Nb3B2(100) [P4/mbm]/tantalum phosphide (101) [I41md] junction, fit 2 by r2SCAN+rVV10 => work of separation W_sep 4.11 J m⁻², shortest distance across the interface 1.88 Å, ΔΦ (Nb3B2 relative to TaP) -1.21 eV
barium metasilicate (001) [P212121] deposited on AlInAs2(100) [P-4m2] [zincblende (110)] by r2SCAN+rVV10 with HSE06 band edges => valence band step from AlInAs2 to BaSiO3 -2.98 eV, conduction band step from AlInAs2 to BaSiO3 2.08 eV
sodium antimonate/PbSn0.25Ti0.75O3 interface (substrate: SrTiO3(001)) by a dielectric-dependent hybrid with spin–orbit coupling => valence band step from PbSn0.25Ti0.75O3 to NaSbO3 -1.88 eV, computed E_g(NaSbO3) 3.31 eV, computed E_g(PbSn0.25Ti0.75O3) 2.54 eV
Ni5O6 (space group C2/m) by r2SCAN => total magnetic moment per atom 0.0 μB per atom
tetragonal TiCuGeAs (space group P4/nmm, #129), (110) face by r2SCAN => γ_surf 1.2 J m⁻²
cobalt disilicide (111) [Fm-3m]/thallium bromide (110) [Pm-3m] junction by r2SCAN+rVV10 => shortest distance across the interface 2.46 Å, dipole-induced potential shift at the interface 0.456 eV
copper gallium diselenide (101) [I-42d] deposited on silicon(100) [Fd-3m], fit 4 by r2SCAN+rVV10 with HSE06 band edges => valence band step from Si to CuGaSe2 -0.405 eV, conduction band step from Si to CuGaSe2 -0.157 eV
carbon(0001) [P63/mmc] on top of Ba3P2O8(0001) [R-3m] by r2SCAN+rVV10 with HSE06 band edges (remark: this method failed a lab check: a barrier's change between two metals on one substrate) => n-type SBH 5.87 eV, p-type SBH 1.19 eV
Im-3m Li(110) on C2/m NiPS3(001) by r2SCAN+rVV10 => shortest distance across the interface 2.36 Å, dipole-induced potential shift at the interface -1.61 eV
Fm-3m Na2Te(110) on Fm-3m SrO(100), fit 2 by r2SCAN+rVV10 => work of separation W_sep 0.379 J m⁻², shortest distance across the interface 2.57 Å, dipole-induced potential shift at the interface 1.05 eV
neodymium oxytelluride (102) [I4/mmm]/strontium titanate (100) [Pm-3m] junction by r2SCAN+rVV10 => work of separation W_sep 1.77 J m⁻², shortest distance across the interface 1.87 Å, dipole-induced potential shift at the interface -0.804 eV
copper aluminum oxide (11-20) [P63/mmc] deposited on ScAlN2(100) [Pmc21] [wurtzite (11-20)] by r2SCAN+rVV10 with HSE06 band edges => valence band step from ScAlN2 to CuAlO2 0.153 eV, conduction band step from ScAlN2 to CuAlO2 -0.553 eV
ruthenium(0001)–tantalum pentoxide (111) interface by r2SCAN+rVV10 (remark: this method failed a lab check: a work of adhesion's change between two substrates) => work of separation W_sep 1.58 J m⁻², adhesion energy W_ad (capped at twice the metal's surface energy) 1.58 J m⁻², Young contact angle θ_Y 121 degrees
SrSn(001) [Cmcm] on top of rubidium azide (100) [I4/mcm] by r2SCAN+rVV10 with HSE06 band edges (remark: this method failed a lab check: a barrier's change between two metals on one substrate) => n-type SBH 1.94 eV, p-type SBH 3.62 eV
cesium fluoride (100) [Fm-3m] deposited on silica(101) [P41212], fit 3 by r2SCAN+rVV10 with HSE06 band edges => valence band step from SiO2 to CsF 1.21 eV, conduction band step from SiO2 to CsF 0.998 eV
palladium(001)–lanthanum aluminate (11−20) interface by r2SCAN+rVV10 with HSE06 band edges => n-type SBH 2.20 eV